Computed values

low-cristobalite SiO2(101) with 4.9 single silanol groups per square nanometre, reaction O-H* + SiH2(NHtBu)2 → O-SiH2(NHtBu)* + tBuNH2 (first ligand exchange), 1.63 nm² surface cell | ωB97M-V//r²SCAN+rVV10 with a CCSD(T) cluster correction (remark: not checked against measurements) | adsorption energy before reaction (negative if bound): -1.13 eV | reaction energy (from the separated reactants to the separated products): -1.21 eV | reaction energy (from the separated reactants to the adsorbed products, before desorption): -1.73 eV | desorption energy of the gaseous product: 0.52 eV
Si(111) with one H on each top Si atom, etch step (*Si)SiH3 + HF(g) → *SiH + SiH3F(g) (HF breaking the last Si-Si back bond), 1.15 nm² surface cell | r²SCAN+rVV10 (remark: not checked against measurements) | adsorption energy before reaction (negative if bound): -0.16 eV | reaction energy (from the separated reactants to the separated products): -0.98 eV | reaction energy (from the separated reactants to the adsorbed products, before desorption): -1.07 eV | desorption energy of the gaseous product: 0.09 eV
otherwise H-saturated Si(001)(2×1), reaction Si2H6(g) → Si2H5* + H* (dissociative adsorption; Si2H5 goes to the Ge atom and H to the Si atom) at the two atoms of one dimer (bare Si and bare Ge), 2.36 nm² surface cell | RPBE//r²SCAN+rVV10 (remark: not checked against measurements) | adsorption energy before reaction (negative if bound): 0.13 eV | reaction energy (from the separated reactants to the product): -1.34 eV
4H-polytype SiC(000-1) otherwise covered by H, reaction CH3Cl(g) → CH3* + Cl* (dissociative adsorption) at two neighbouring top atoms (bare C and bare C), 0.98 nm² surface cell | RPBE//r²SCAN+rVV10 (remark: not checked against measurements) | adsorption energy before reaction (negative if bound): 0.06 eV | reaction energy (from the separated reactants to the product): -2.67 eV